Simulation summary

Within r²SCAN, hexagonal tungstic oxide (No. 193) is found to have an electron occupation of the 5d subshell per tungsten atom of 3.0, a W 5d-band center vs. VBM (occupied states) of -4.49 eV, an electron occupation of the 2p subshell per oxygen atom of 4.8 and an O 2p-band center vs. VBM (occupied states) of -2.83 eV.
Within r²SCAN, SrPaNb2O8 (I-4) is found to have an electron density-of-states effective mass of 13 mₑ, an effective density of states in the conduction band at 300 K of 1.2e+21 per cm³, an energy separation to the next conduction band of the same spin of 0.01 eV, a hole DOS effective mass of 21 mₑ and a valence-band effective DOS at 300 K of 2.4e+21 per cm³.
Within r²SCAN, trigonal Sc3CoRh2 (No. 164) is found to have a mean atomic volume of 16.3 Å³/atom.
orthorhombic Li2CoSi2O6 (No. 43) was studied in r2SCAN+U shifted to the HSE06 gap, where its direct absorption onset at α = 1 μm⁻¹ equals 5.14 eV, its calculated absorption edge offset above Eg equals 0.02 eV, its direct absorption onset at α = 10 μm⁻¹ equals 7.03 eV, its direct-transition absorption coefficient α(589 nm) equals 0.00 per μm and its maximum theoretical PV efficiency for a 0.5-micrometer-thick absorber (direct absorption only) equals 0.0 %.
tetragonal MgZr2Zn (No. 99) was studied in r²SCAN, where its ρλ along the worst axis equals 33.7 ×10⁻¹⁶ Ω m² and its spin polarization of the current equals 6 %.
Within HSE06, Cs2TlBi (P21/m) is found to have a calculated direct band gap of 0.81 eV, a calculated electronic band gap Eg with SOC included of 0.38 eV and a calculated smallest direct gap including spin–orbit coupling (SOC) of 0.47 eV.
orthorhombic La6AuSi2 (No. 71) was studied in r²SCAN, where its net magnetic moment μ equals 0.04 μB per atom.
Within r²SCAN, tetragonal Zr3Cu2 (No. 123) is found to have a reflectivity at 450 nm of 47 %, a reflectivity at 550 nm of 53 %, a reflectivity at 633 nm of 58 % and a reflectivity at 650 nm of 58 %.
orthorhombic La11Ag9Au4 (No. 65) was studied in r²SCAN, where its mean atomic volume equals 26.8 Å³/atom.
Within r²SCAN, orthorhombic Hf5CoAs3 (No. 62) is found to have a minimum Co–As interatomic distance of 2.41 Å, a minimum Hf–Co interatomic distance of 2.52 Å and a minimum Hf–As interatomic distance of 2.72 Å.
Within r²SCAN, rhombohedral Sc4Hf3TaN8 (No. 166) is found to have a G-modulus of 186 GPa, a modulus of elasticity in tension of 448 GPa, a Poisson ratio of 0.20, a calculated density of 9.26 g/cm3, a bulk modulus under hydrostatic loading of 252 GPa and a Ranganathan–Ostoja-Starzewski anisotropy index of 0.04.
Within r²SCAN, tetragonal CaMnCoGe2 (No. 119) is found to have a logarithmic volume derivative of the magnetic moment of 1.47 and a bulk modulus under hydrostatic loading of 74.2 GPa.
PbCoF4 (I41/a) was studied in r2SCAN+U, where its hull distance equals 44 meV atom⁻¹, its calculated density equals 6.36 g/cm3 and its heat of formation with spin-orbit effects included equals -2.357 eV/atom.
orthorhombic Rb2NiFeSe4 (No. 70) was studied in r2SCAN+rVV10, where its site-projected magnetic moment of Ni equals -1.14 Bohr magnetons, its site-projected magnetic moment of Fe equals 3.22 Bohr magnetons and its site-projected magnetic moment of Se equals -0.03 Bohr magnetons.
Within r²SCAN, orthorhombic NiZn2In (No. 63) is found to have a hyperbolic window width of 0.00 eV and an average interband contribution to Im(ε) in the 800–2500 nm range of 40.
Within r2SCAN+rVV10, Sr2LaNpP4 (P2/m) is found to have a density of states at the Fermi level with spin-orbit coupling of 0.24 per eV per atom.
Within r2SCAN+U+rVV10, trigonal TlCuNpBr6 (No. 163) is found to have an onset of opposite-spin states below the top of the valence band of 0.03 eV and an opposite-spin CBM relative to the overall CBM of 0.66 eV.
Au4Zn3 (R-3m) was studied in r²SCAN, where its plasma frequency equals 8.17 eV, its vF,rms equals 12.5 ×10⁵ m/s, its ρ0 × λ equals 9.49 ×10⁻¹⁶ Ω m², its smallest principal plasma frequency equals 7.50 eV, its Drude plasma energy (maximum over directions) equals 8.48 eV and its product of resistivity and electron mean free path along the most favourable axis equals 8.95 ×10⁻¹⁶ Ω m².
hexagonal Ca3PtGa3Si2 (No. 189) was studied in r²SCAN, where its position of the reflectivity dip equals 620 nm and its reflectance at the dip minimum equals 53 %.
Within r2SCAN+rVV10, Fr2Pa2S5 (Cmce) is found to have a site-projected magnetic moment of Pa of 0.80 Bohr magnetons.
monoclinic Rb2NaBiCl6 (No. 14) was studied in r²SCAN, where its r2SCAN gap without SOC equals 4.33 eV.
Within r²SCAN, ScPt9Ga2 (P4/mmm) is found to have a Sc 3d projected DOS at the Fermi level (states/eV per Sc atom) of 0.13, a Pt 5d projected DOS at the Fermi level (states/eV per Pt atom) of 0.77, a Ga 4s projected DOS at the Fermi level (states/eV per Ga atom) of 0.028 and a Ga 4p projected DOS at the Fermi level (states/eV per Ga atom) of 0.067.
Within r²SCAN, cubic BaCa (No. 227) is found to have an average Bader charge of Ba of 0.48 e.
Yb (P63/mmc) was studied in r²SCAN, where its 400–700 nm absorption cross section per volume of a sphere in water in the small-particle limit equals 21 μm²/μm³ and its 700–1350 nm absorption cross section per volume of a sphere in water in the small-particle limit equals 6.7 μm²/μm³.
Within r2SCAN+rVV10, K2Li3I5 (C2/m) is found to have an electron occupation of the 3p subshell per potassium atom of 6.0, a K 3p-band center vs. VBM (occupied states) of -12.73 eV, an electron occupation of the 5p subshell per iodine atom of 5.7 and an I 5p-band center vs. VBM (occupied states) of -1.13 eV.
frolovite (calcium tetrahydroxyborate) was studied in r2SCAN+rVV10, where its incompressibility equals 51 GPa.
triclinic Ce2U3O10 (No. 2) was studied in r2SCAN+U, where its average Bader charge of Ce equals 2.32 e, its average Bader charge of U equals 2.72 e and its average Bader charge of O equals -1.28 e.
Within r2SCAN shifted to the HSE06 gap, rhombohedral caesium gadolinium sulfate (No. 155) is found to have a direct absorption onset at α = 1 μm⁻¹ of 7.42 eV, a calculated absorption edge offset above Eg of 0.17 eV, a direct absorption onset at α = 10 μm⁻¹ of 9.17 eV, a direct-transition absorption coefficient α(589 nm) of 0.00 per μm and a maximum theoretical PV efficiency for a 0.5-micrometer-thick absorber (direct absorption only) of 0.0 %.
Within r²SCAN, Li4SnS4 (Pnma) is found to have an energy separation ΔE to the next valence band of 0.00 eV.
Within r2SCAN+rVV10, rhombohedral PuHBr2 (No. 160) is found to have a net magnetic moment μ of 0.00 μB per atom.
ScMg2CBi (P4/mmm) was studied in r²SCAN, where its minimum Mg–C interatomic distance equals 2.22 Å, its minimum Sc–C interatomic distance equals 2.31 Å and its minimum Sc–Bi interatomic distance equals 3.15 Å.
tetragonal CaIn6Sn (No. 123) was studied in r²SCAN, where its ε″ (interband, 3 eV) equals 7.3 and its ε″ (interband, 5 eV) equals 2.2.